| formula | symmetry | system | method | remark | result |
|---|---|---|---|---|---|
| Ag3AuIn4Sn4 | P-43m | - | DFT (r2SCAN) | doubtful | mean density of states in a window of roughly ±0.4 eV centred on E<sub>F</sub> 0.324 states/eV per atom |
| MgSc<sub>4</sub>PtCu<sub>2</sub> | R-3m, #166 | neutral V<sub>Cu</sub> center, 32-atom cell, chemical potentials of the pure elements | r2SCAN-L | doubtful: it includes the strain energy of another functional's geometry | E<sub>form</sub> 1.28 eV |
| LaYRuCu | F-43m | - | optB86b-vdW | doubtful: it includes the strain energy of another functional's geometry | E<sub>f</sub> -0.22 eV atom⁻¹ |
| Cd<sub>5</sub>Zn<sub>5</sub>S<sub>8</sub>Te<sub>2</sub> | P1, #1 | In<sub>Cd</sub> center (site 5 of 5), 1 out of 10 | DFT (LDA) | doubtful: it includes the strain energy of another functional's geometry | substitutional energy 0.84 eV |